{"compound": "Na3PuS6U2", "space_group": "C2/m", "method": "DFT-r2SCAN", "average atomic basin volume of sodium from Bader analysis [Å3]": 9.5, "average atomic basin volume of uranium from Bader analysis [Å3]": 21.0, "average atomic basin volume of plutonium from Bader analysis [Å3]": 21.0, "average atomic basin volume of sulfur from Bader analysis [Å3]": 32.5}